First-principles data

Within r²SCAN+rVV10 + harmonic transition-state theory on rescaled r²SCAN geometries and vibrations, Ar migration by the interstitial mechanism in Mo3Si (space group Pm-3n) (under 1 bar of Ar, as if the solution stayed dilute and no compound formed) (remark: not checked against measurements; the small cell strains the interstitial, raising its energy) is found to have a log10 of the permeability in atoms/(m s) (100 °C) of -176.0, a log10 of the permeability in atoms/(m s) (400 °C) of -90.9 and a log10 of the permeability in atoms/(m s) (800 °C) of -51.4.